DFT results

crystal	space group	case	functional	remark	result
rhombohedral Ga2ZnAuSc4	R-3m	neutral Ga monovacancy (VGa), 32-atom cell, from the pure elements	PBEsol	-	ΔEf 2.02 eV
ZnCoMn2	-	(110) surface slab, about 8 Å thick, with Hg for the outermost Zn	HSE12s	-	density of electronic states g(E) within roughly 0.2 eV on either side of the Fermi level 0.320 states/eV per atom; spin polarisation in the vicinity of the Fermi level -5.08 %; largest on-site spin moment 4.299 μB
tetragonal In4AuRh (101)	P4/mmm	14.8 Å film	PBEsol	-	γ_surf 0.84 J m⁻²
tetragonal BiTaTi2 (110)	P4/mmm	7.4 Å film	PBEsol	-	E_vac − EF 4.21 eV
monoclinic InCu3Ag2 (010)	Cm	6.1 Å film	SevenNet-l3i5 (machine-learned potential)	-	γ_surf 0.85 J m⁻²
tetragonal CoRu4Ta2Ti3	P4mm	-	PET-OMat-S (machine-learned potential)	-	bulk modulus 207 GPa
rock-salt GaP	Fm-3m	(001) surface, 10.2 Å film	r2SCAN	-	mean NN distance 2.471 angstrom; film thickness measured between the outermost atomic centers 7.695 angstrom; minimum nearest-neighbour distance 2.458 angstrom
SrFeO6I	P312	(11-20) surface, 7.8 Å film	PBEsol	not the ground state; doubtful: the cell isn't fully relaxed	electron affinity χ 5.63 eV
monoclinic SnTi2ZrSe8	P2/m	2D sheet, 1 layer	r2SCAN+D3(BJ)	-	electron affinity χ 5.76 eV
orthorhombic Fe2AlV	F222	-	r2SCAN	doubtful	density of electronic states g(E) within roughly 0.4 eV on either side of the Fermi level 0.626 states/eV per atom; spin polarisation in the vicinity of the Fermi level -39.96 %; largest on-site spin moment 2.173 μB; alloy formation enthalpy from the I4/mmm parent compounds VAl3 and VFe3 22.33 meV atom⁻¹
In3Al2P3As2	Imm2	neutral Al vacancy (next to 2 As and 2 P), 30-atom cell	r2SCAN	-	avg. 1NN radial relaxation around the defect (+ outward, − inward) -0.081 angstrom; maximum atomic displacement in the host lattice 0.215 angstrom
hexagonal Sn3Y10As3	P-62m	neutral As monovacancy (VAs), 32-atom cell, from the pure elements	PBEsol	-	ΔEf 4.41 eV
tetragonal Ru4MoHf5 (101)	P4/mmm	9.5 Å film	r2SCAN+SOC	-	E_vac − EF 3.72 eV
RbNaPtAs2	C2/c	neutral Li interstitial, 30-atom cell, from the pure elements	HSE06	doubtful: it includes the strain energy of another functional's geometry	ΔEf 0.94 eV
rhombohedral Mo6Ta (11-20)	R-3	5.9 Å film	PBEsol	-	E_vac − EF 4.34 eV
monoclinic Cu2AgO4	C2/c	-	r2SCAN+D4	-	density of electronic states g(E) within roughly 0.4 eV on either side of the Fermi level 0.379 states/eV per atom